Crystal & Space group & Theory & Result \\
\hline
In1 Sn3 & Immm, orthorhombic & r²SCAN & indium 5s occupation number per atom 1.3; mean energy of the filled indium 5s states measured from the Fermi level -5.01 eV; indium 5p occupation number per atom 1.8; mean energy of the filled indium 5p states measured from the Fermi level -3.73 eV; tin 5s occupation number per atom 1.5; mean energy of the filled tin 5s states measured from the Fermi level -6.82 eV \\
C$_{11}$H$_{13}$Br$_2$N$_3$Ni & P$\bar{1}$, triclinic & r2SCAN+rVV10 & nitrogen 2p occupation number per atom 3.3; DOS-weighted average of E − E$_{VBM}$ over occupied N 2p states -5.36 eV; hydrogen 1s occupation number per atom 0.7; DOS-weighted average of E − E$_{VBM}$ over occupied H 1s states -5.59 eV; nickel 3d occupation number per atom 8.3; DOS-weighted average of E − E$_{VBM}$ over occupied Ni 3d states -1.98 eV \\
In3O3N & Ima2 & r²SCAN & nitrogen 2p occupation number per atom 4.2; mean energy of the filled nitrogen 2p states measured from the Fermi level -2.11 eV \\
CuTi5S10 & P-1 & r²SCAN & copper 3d occupation number per atom 9.6; mean energy of the filled copper 3d states measured from the Fermi level -2.65 eV; titanium 3d occupation number per atom 2.7; mean energy of the filled titanium 3d states measured from the Fermi level -3.62 eV; sulfur 3p occupation number per atom 4.6; mean energy of the filled sulfur 3p states measured from the Fermi level -3.67 eV \\
SrPdBi & Pnma & r2SCAN+rVV10 & palladium 4d occupation number per atom 9.5; mean energy of the filled palladium 4d states measured from the Fermi level -2.65 eV; bismuth 6s occupation number per atom 1.8; mean energy of the filled bismuth 6s states measured from the Fermi level -10.98 eV; bismuth 6p occupation number per atom 4.0; mean energy of the filled bismuth 6p states measured from the Fermi level -2.48 eV \\
Cd1 Cu2 Sc3 & P4/mmm, tetragonal & r²SCAN & scandium 3d occupation number per atom 2.0; mean energy of the filled scandium 3d states measured from the Fermi level -1.76 eV; copper 3d occupation number per atom 9.7; mean energy of the filled copper 3d states measured from the Fermi level -3.38 eV; cadmium 4d occupation number per atom 9.9; mean energy of the filled cadmium 4d states measured from the Fermi level -8.98 eV \\
Nb1 Pt4 Zr1 & C2/m, monoclinic & r²SCAN & zirconium 4d occupation number per atom 2.9; mean energy of the filled zirconium 4d states measured from the Fermi level -2.95 eV; niobium 4d occupation number per atom 4.0; mean energy of the filled niobium 4d states measured from the Fermi level -3.20 eV; platinum 5d occupation number per atom 8.9; mean energy of the filled platinum 5d states measured from the Fermi level -3.29 eV \\
Ba1 P2 S8 U1 & P4$_2$/mbc, tetragonal & r2SCAN+rVV10 & barium 5p occupation number per atom 6.0; DOS-weighted average of E − E$_{VBM}$ over occupied Ba 5p states -12.22 eV; uranium 6d occupation number per atom 2.3; uranium 5f occupation number per atom 2.8; DOS-weighted average of E − E$_{VBM}$ over occupied U 5f states -0.59 eV; phosphorus 3p occupation number per atom 2.8 \\
Cl6 Cs1 Li1 Pt1 & P312, trigonal & r2SCAN+rVV10 & cesium 5p occupation number per atom 6.0; DOS-weighted average of E − E$_{VBM}$ over occupied Cs 5p states -6.45 eV; platinum 5d occupation number per atom 8.0; DOS-weighted average of E − E$_{VBM}$ over occupied Pt 5d states -3.28 eV; chlorine 3p occupation number per atom 5.5; DOS-weighted average of E − E$_{VBM}$ over occupied Cl 3p states -1.69 eV \\
Co5 Ga7 Y1 & Imm2, orthorhombic & r²SCAN & gallium 4p occupation number per atom 2.3; mean energy of the filled gallium 4p states measured from the Fermi level -4.10 eV \\
Ag1 In3 Pt2 Y3 & P$\bar{6}$2m, hexagonal & r²SCAN & indium 5s occupation number per atom 1.2; mean energy of the filled indium 5s states measured from the Fermi level -5.92 eV; indium 5p occupation number per atom 2.4; mean energy of the filled indium 5p states measured from the Fermi level -2.53 eV \\
Ca1 Cs4 Np3 O12 & Im$\bar{3}$m, cubic & r2SCAN+U & cesium 5p occupation number per atom 5.9; DOS-weighted average of E − E$_{VBM}$ over occupied Cs 5p states -6.08 eV; neptunium 6d occupation number per atom 1.7; DOS-weighted average of E − E$_{VBM}$ over occupied Np 6d states -3.01 eV; neptunium 5f occupation number per atom 3.6; DOS-weighted average of E − E$_{VBM}$ over occupied Np 5f states -1.36 eV \\
O2 S2 Tl2 U1 & C2/m, monoclinic & r2SCAN+rVV10 & uranium 5f occupation number per atom 2.7; DOS-weighted average of E − E$_{VBM}$ over occupied U 5f states -2.56 eV; oxygen 2p occupation number per atom 4.3; DOS-weighted average of E − E$_{VBM}$ over occupied O 2p states -3.99 eV; sulfur 3p occupation number per atom 4.5; DOS-weighted average of E − E$_{VBM}$ over occupied S 3p states -1.63 eV \\
Ca4 Ga2 In5 & P2/m, monoclinic & r²SCAN & gallium 4p occupation number per atom 2.5; mean energy of the filled gallium 4p states measured from the Fermi level -2.35 eV \\
Al1 B4 Lu1 & Pbam, orthorhombic & r²SCAN & lutetium 5d occupation number per atom 2.2; mean energy of the filled lutetium 5d states measured from the Fermi level -4.74 eV; lutetium 4f occupation number per atom 14; mean energy of the filled lutetium 4f states measured from the Fermi level -4.97 eV; aluminum 3p occupation number per atom 1.5; mean energy of the filled aluminum 3p states measured from the Fermi level -7.22 eV \\
N3 Na2 Re1 & Cmc2$_1$, orthorhombic & r²SCAN & rhenium 5d occupation number per atom 4.3; DOS-weighted average of E − E$_{VBM}$ over occupied Re 5d states -4.24 eV; nitrogen 2p occupation number per atom 4.1; DOS-weighted average of E − E$_{VBM}$ over occupied N 2p states -2.29 eV \\
Bi1 Rh2 Sb1 & P$\bar{6}$m2, hexagonal & r²SCAN & rhodium 4d occupation number per atom 8.5; mean energy of the filled rhodium 4d states measured from the Fermi level -2.65 eV; bismuth 6s occupation number per atom 1.7; mean energy of the filled bismuth 6s states measured from the Fermi level -11.62 eV; bismuth 6p occupation number per atom 3.1; mean energy of the filled bismuth 6p states measured from the Fermi level -3.77 eV \\
Bi1 N2 S1 Sc4 & P$\bar{6}$m2, hexagonal & r²SCAN & bismuth 6s occupation number per atom 1.7; mean energy of the filled bismuth 6s states measured from the Fermi level -11.87 eV; bismuth 6p occupation number per atom 3.5; mean energy of the filled bismuth 6p states measured from the Fermi level -3.62 eV; scandium 3d occupation number per atom 1.7; mean energy of the filled scandium 3d states measured from the Fermi level -3.02 eV \\
SbBrF8 & Pcca & r2SCAN+rVV10 & antimony 5s occupation number per atom 0.6; DOS-weighted average of E − E$_{VBM}$ over occupied Sb 5s states -8.04 eV; antimony 5p occupation number per atom 0.8; DOS-weighted average of E − E$_{VBM}$ over occupied Sb 5p states -4.68 eV; bromine 4p occupation number per atom 3.2; DOS-weighted average of E − E$_{VBM}$ over occupied Br 4p states -3.79 eV \\
Bi1 In1 Na2 S4 & P2/m, monoclinic & r²SCAN & sulfur 3p occupation number per atom 4.9; DOS-weighted average of E − E$_{VBM}$ over occupied S 3p states -2.12 eV \\
Y3Ga5TiO14 & P321 & r²SCAN & titanium 3d occupation number per atom 1.9; DOS-weighted average of E − E$_{VBM}$ over occupied Ti 3d states -2.83 eV; oxygen 2p occupation number per atom 4.9; DOS-weighted average of E − E$_{VBM}$ over occupied O 2p states -1.90 eV \\
La3 Ru2 Si4 & C2/m, monoclinic & r²SCAN & silicon 3p occupation number per atom 2.7; mean energy of the filled silicon 3p states measured from the Fermi level -2.75 eV \\
Pt4 Sc3 Y2 & P2$_1$/c, monoclinic & r²SCAN & yttrium 4d occupation number per atom 2.0; mean energy of the filled yttrium 4d states measured from the Fermi level -2.80 eV; scandium 3d occupation number per atom 1.8; mean energy of the filled scandium 3d states measured from the Fermi level -2.63 eV; platinum 5d occupation number per atom 9.0; mean energy of the filled platinum 5d states measured from the Fermi level -3.78 eV \\
Bi1 Mn6 O12 P1 & F$\bar{4}$3m, cubic & r2SCAN+U & bismuth 6s occupation number per atom 1.8; mean energy of the filled bismuth 6s states measured from the Fermi level -8.85 eV; bismuth 6p occupation number per atom 1.2; mean energy of the filled bismuth 6p states measured from the Fermi level -5.09 eV; manganese 3d occupation number per atom 5.0; mean energy of the filled manganese 3d states measured from the Fermi level -4.27 eV \\
Sc12Ni5Ga & Immm & r²SCAN & gallium 4p occupation number per atom 3.0; mean energy of the filled gallium 4p states measured from the Fermi level -1.80 eV \\
Bi1 C1 Mg2 Y1 & P4/mmm, tetragonal & r²SCAN & yttrium 4d occupation number per atom 2.2; carbon 2p occupation number per atom 4.1; mean energy of the filled carbon 2p states measured from the Fermi level -2.18 eV; bismuth 6s occupation number per atom 1.7; mean energy of the filled bismuth 6s states measured from the Fermi level -11.32 eV; bismuth 6p occupation number per atom 4.3 \\
Ga1 Ru1 V2 & F$\bar{4}$3m, cubic & r²SCAN & vanadium 3d occupation number per atom 3.9; mean energy of the filled vanadium 3d states measured from the Fermi level -2.00 eV; ruthenium 4d occupation number per atom 7.4; mean energy of the filled ruthenium 4d states measured from the Fermi level -2.84 eV; gallium 4s occupation number per atom 1.2; mean energy of the filled gallium 4s states measured from the Fermi level -7.63 eV \\
O8 Sr1 Ti1 V2 & P$\bar{3}$m1, trigonal & r²SCAN & titanium 3d occupation number per atom 1.9; DOS-weighted average of E − E$_{VBM}$ over occupied Ti 3d states -3.52 eV; vanadium 3d occupation number per atom 2.9; DOS-weighted average of E − E$_{VBM}$ over occupied V 3d states -3.18 eV; oxygen 2p occupation number per atom 4.8; DOS-weighted average of E − E$_{VBM}$ over occupied O 2p states -2.20 eV \\
Bi1 Mn1 Pd14 & P4/mmm, tetragonal & r²SCAN & bismuth 6p occupation number per atom 2.9; mean energy of the filled bismuth 6p states measured from the Fermi level -4.75 eV \\
RbCdFe2Cl8 & C2/m & r2SCAN+U+rVV10 & rubidium 4p occupation number per atom 6.0; mean energy of the filled rubidium 4p states measured from the Fermi level -10.05 eV; cadmium 4d occupation number per atom 10; mean energy of the filled cadmium 4d states measured from the Fermi level -8.19 eV; iron 3d occupation number per atom 6.0; mean energy of the filled iron 3d states measured from the Fermi level -5.55 eV \\
Co1 F6 Fr2 Tl1 & Immm, orthorhombic & r2SCAN+U & fluorine 2p occupation number per atom 5.7; DOS-weighted average of E − E$_{VBM}$ over occupied F 2p states -2.72 eV \\
Ba3BiPd2O9 & C2/c & r²SCAN & barium 5p occupation number per atom 5.9; mean energy of the filled barium 5p states measured from the Fermi level -11.47 eV; bismuth 6s occupation number per atom 1.2; mean energy of the filled bismuth 6s states measured from the Fermi level -9.11 eV; bismuth 6p occupation number per atom 1.1; mean energy of the filled bismuth 6p states measured from the Fermi level -5.18 eV \\